Simulation summary

| formula | space group | system | theory | theoretical band gap [eV] |
|---|---|---|---|---|
| K2HgSiSe4 | I-42m | +1.2% uniaxial strain along [001] | M11 | 6.93 |
| Sc2AlN3 | I4/mmm | +2.25% uniaxial strain along [001], other dimensions held | BLYP | 0.47 |
| Al2PAsO8 | Cmmm | - | M06-SX | 4.72 |
| KLaIn2I6 | R3 | - | evGW@r2SCAN | 4.82 |